First-principles data

r2SCAN run on rhenium diffusion in the Rh lattice (remark: this method missed its lab check) finished: energy difference between substitutional Re and the most stable state of Re there = 0.00 eV